- GeBiSbTe4, nanosheet, -2% biaxial strain in its plane: PET-OMAD-S (machine-learned potential) (remark: without LO-TO splitting) highest zone-center phonon frequency 184 cm-1
- Sn2GeSe3 in P-3m1, -0.75% biaxial strain in the (0001) plane: MACE-MPA-0 (machine-learned potential) volume 26 Å³/atom